compound & system & functional & remark & result \\
\hline
Ca in place of Ga at the 180° domain wall on (10-10) in wurtzite GaN & the zigzag inversion boundary IDB*, charge -1, one defect per 99 Å² of wall, wall moving held flat & HSE06 on r²SCAN+rVV10 geometries & not checked against measurements; uncorrected for its images' field, which can attract the wall & Eb (wall step through the defect, easier direction) 3.419 eV; domain-wall step barrier through the defect, harder direction 3.792 eV; overall migration barrier of the domain wall past the defect in the easier direction 3.710 eV; overall energy barrier for the domain wall to pass the defect, harder direction 3.792 eV \\
β-Si3N4(0001) with 6.0 NH2 and 6.0 NH per nm² & band of the skeletal bend at N bonded to two C and Hf (mixed with the skeletal bend at Hf bonded to five N; 3 modes per cell) at the reacting site after the step N-H* + Hf(NEtMe)4 → N-Hf(NEtMe)3* + HNEtMe, 1.5 nm² cell & GGA-PBEsol & not checked against measurements; the product may have lower forms; rough, from few k-points & IR intensity per cell summed over both in-plane directions 140 km/mol \\